DFT-r2SCAN gives Zr8ZnAl5 (Cmmm) a net magnetic moment of 0.00 μB/atom.
r2SCAN+D4 predicts that Cu2HfI6 (C2/m) has a net magnetic moment of 0.00 μB/atom.
DFT-r2SCAN gives rhombohedral Ba₂Al₂Si₂O₈Te (No. 148) a net magnetic moment of 0.00 μB/atom.
DFT-r2SCAN predicts that tetragonal Ba₂YO₃F (No. 129) has a net magnetic moment of 0.00 μB/atom.
r2SCAN+rVV10 predicts that trigonal Hf₂₀TlC₁₆Sb₈ (No. 164) has a net magnetic moment of 0.00 μB/atom.
r2SCAN+U+rVV10 predicts that cubic Ba₄Fe₆O₁₂Te (No. 217) has a net magnetic moment of 0.00 μB/atom.
DFT-PBEsol predicts that D019 lanthanum trialuminide has a net magnetic moment of 0.00 μB/atom.
DFT-r2SCAN predicts that Bi12MnO20 (I222) (remark: the magnetic order is undecided) has a net magnetic moment of 0.09 μB/atom.